DFT results

Within RPBE on rescaled r²SCAN geometries, a B_i center in TiC (titanium monocarbide) in Fm-3m (under 1 bar each of B2H6 and H2, if no compound forms) (remark: not checked against measurements) is found to have a log10 of the boron solubility (atoms per host atom) at 100 °C of -18.2, a log10 of the boron solubility (atoms per host atom) at 400 °C of -7.9 and a log10 of the boron solubility (atoms per host atom) at 800 °C of -3.0.

Within PBEsol on rescaled r²SCAN geometries, a B_i center in RhSi (rhodium silicide) in Pnma (under 1 bar each of B2H6 and H2, if no compound forms) (remark: not checked against measurements) is found to have a log10 of the boron solubility (atoms per host atom) at 100 °C of -11.8 and a log10 of the boron solubility (atoms per host atom) at 400 °C of -4.3.